{"compound": "BeCu2Se4Si", "space_group": "#121", "method": "r2SCAN", "volumetric mass density [g/cm³]": 5.06, "E_compound − E_competing phases [meV per atom]": 37, "crystal binding energy relative to isolated atoms [eV/atom]": 3.77}
{"compound": "In3Zn2", "space_group": "#220", "method": "r2SCAN", "average volume per atom [A^3/atom]": 23.9}
{"compound": "Ag3LiP4Si2", "space_group": "#5", "method": "r2SCAN", "bulk modulus K [GPa]": 82}
{"compound": "CaO8ThV2", "space_group": "#82", "system": "temperature: 300", "method": "r2SCAN+U", "lattice thermal conductivity along the most conductive direction at room temperature (BTE, r2SCAN+U) [W/m·K]": 4.40, "κ_l,avg (300 K, isotopically pure, BTE, r²SCAN+U) [W/m·K]": 4.07, "relative weight of four-phonon processes in the scattering of heat-conducting phonons at room temperature (r2SCAN+U Boltzmann transport) [%]": 3.5, "r2SCAN+U BTE phonon MFP at 50% thermal conductivity accumulation at room temperature [nm]": 28.5, "κ_L along a at room temperature (BTE, r2SCAN+U) [W/m·K]": 4.40, "lattice contribution to the thermal conductivity along b at room temperature (Peierls–Boltzmann equation, r2SCAN with a Hubbard U correction) [W/m·K]": 4.40}
{"compound": "CaCo3Ti4O12", "space_group": "R3", "method": "derived from displacements and Berry phases for the dielectric response (r2SCAN+U)", "mean wavenumber of the polar vibrational modes [cm^-1]": 118}
{"compound": "ordered GaSn0.5Ge2.5", "space_group": "#111", "system": "spin-orbit: if heavy", "method": "Eliashberg theory (on r2SCAN's linear response, with PBEsol's spin-orbit correction)", "ξ_clean (r²SCAN, incl. spin-orbit coupling correction, if any) [nm]": 299, "relative spread of the superconducting gap over the Fermi surface (r2SCAN, with any SOC correction) [%]": 9, "λ_ep⟨(ħω)²⟩ in r²SCAN, including any correction for spin–orbit coupling [meV²]": 184}
{"compound": "Cs2Hf3O8", "space_group": "#11", "method": "r2SCAN0", "average volume per atom [A^3/atom]": 18.3}
{"compound": "monoclinic Eu2O4Si", "system": "temperature: 300", "method": "r2SCAN", "relative weight of four-phonon processes in the scattering of heat-conducting phonons at room temperature (r2SCAN Boltzmann transport) [%]": 10.0, "phonon mean free path at 50% cumulative lattice thermal conductivity at room temperature (BTE, r2SCAN) [nm]": 22.8}